First-principles data

ωB97M-V//r²SCAN+rVV10 run on SiF4 adsorbed on Si(111), with one H on each top Si atom, coverage 0.87 per nm², intact (remark: not checked against measurements) finished: Ead (negative values indicate attraction to the surface) = -0.18 eV
r²SCAN+rVV10 run on (2,4-dimethylpentadienyl)(ethylcyclopentadienyl)ruthenium adsorbed on bare β-Mo2N(001), molecular adsorption, coverage 0.69 nm⁻² (remark: this method missed its lab check; partly dissociated, with a bond stretched by over 18%; the surface is metastable, as it has a lower form) finished: Ead (negative values indicate attraction to the surface) = -3.08 eV
RPBE-D3//r²SCAN+rVV10 run on AlMeCl2 adsorbed on hydroxylated α-Al2O3(0001), with 15.3 bridging OH per nm², coverage 0.73 per nm², intact (remark: not checked against measurements; counts from the monomer, though the vapour can be largely dimers) finished: Ead (negative values indicate attraction to the surface) = -2.05 eV
optB88-vdW//rev-vdW-DF2 run on BI3 on B-precovered Mo(110) (23.2 B/nm²), surface cell area 1.12 nm² (remark: the same calculation in rev-vdW-DF2 missed its lab check on clean surfaces; an adsorbed state may be short-lived) finished: adsorption energy, with more negative values meaning stronger binding = -1.68 eV